{"formula": "BaBi3", "sg": "C2/m", "xc": "DFT (r2SCAN)", "calculated density [g/cc]": 8.284, "mean nearest-neighbor separation [angstrom]": 3.176, "a-axis lattice constant [angstrom]": 11.24, "unit-cell parameter b [angstrom]": 8.744, "unit cell dimension c [angstrom]": 6.749, "conventional unit cell angle β [degrees]": 112.5}
{"formula": "NbMo3Al4", "sg": "I4mm", "xc": "DFT (r2SCAN)", "calculated density [g/cc]": 6.456, "mean nearest-neighbor separation [angstrom]": 2.701, "a-axis lattice constant [angstrom]": 4.632, "unit cell dimension c [angstrom]": 11.72, "average distance from Mo to its 14 nearest neighbors [angstrom]": 2.910, "average distance from Nb to its 14 nearest neighbors [angstrom]": 2.919}